Calculated properties

formula; system; functional; remark; vacuum level offset between the modified and unmodified surfaces (modified minus unmodified), referenced to the bulk-like region of the slab [eV]
initially unmodified, bare monoclinic WO3(001) in which 1.8 O per square nanometre have each given way to 2 F; surface unit cell of 1.08 nm²; r2SCAN+rVV10; -; 0.68
initially bare rutile GeO2(110), after replacing 8.4 O per nm² by 2 F each; 1.07 nm² cell; r2SCAN+rVV10; sensitive to the slab's thickness; 1.34
amorphous SiO2 with free OH (rearranged, 4.1 HF adsorbed per nm²); surface unit cell of 1.45 nm²; RPBE//r2SCAN+rVV10; "a rebuilt layer, which a real surface needn't reach; one patch of a glass that a learned potential made"; -0.21
GaN(0001), with OH on three in four of the top Ga atoms and H2O on the rest, after adsorbing 1.9 HF per nm²; 1.05 nm² cell; r2SCAN+rVV10; "a rebuilt layer, which a real surface needn't reach; the polar slab has an unscreened field; the starting surface has a lower form"; 0.18
Cl-adsorbed β-Si3N4(0001) (rearranged, initially bare, 2.7 atoms/nm²); surface unit cell of 1.50 nm²; RPBE//r2SCAN+rVV10; a rebuilt layer, which a real surface needn't reach; 0.24
diamond(111), with one H on each top C atom, after replacing 18.3 H per nm² by Cl; surface unit cell of 0.88 nm²; RPBE//r2SCAN+rVV10; "a rebuilt layer, which a real surface needn't reach; r2SCAN+rVV10 missed its lab check on level shifts"; 2.79
a rearranged form of bare monoclinic ZrO2(001), after replacing 5.6 O per nm² by 2 Br each; 1.07 nm² cell; rev-vdW-DF2//r2SCAN+rVV10; a rebuilt layer, which a real surface needn't reach; 0.59
Cl-passivated Ge(111), one Cl per top Ge, with 1.6 nm⁻² O added by adsorption; surface unit cell of 1.25 nm²; RPBE//r2SCAN+rVV10; "a rebuilt layer, which a real surface needn't reach; r2SCAN+rVV10 missed its lab check on level shifts"; 0.09
initially bare hexagonal La2O3(0001), after adsorbing 5.8 HBr per nm²; 1.20 nm² cell; rev-vdW-DF2//r2SCAN+rVV10; a rebuilt layer, which a real surface needn't reach; 1.44
initially bare rutile TiO2(110), after adsorbing 5.2 HBr per nm²; 1.15 nm² cell; rev-vdW-DF2//r2SCAN+rVV10; "a rebuilt layer, which a real surface needn't reach; sensitive to the slab's thickness"; 0.45
SrTiO3(001) (tetragonal, SrO-terminated), starting from the bare surface, with 0.8 O per square nanometre exchanged for 2 F apiece; surface unit cell of 1.21 nm²; r2SCAN+rVV10; -; 0.63
initially bare 4H-SiC(11-20), after adsorbing 0.9 HCl per nm²; 1.07 nm² cell; r2SCAN+rVV10; this method missed its lab check on level shifts; 0.07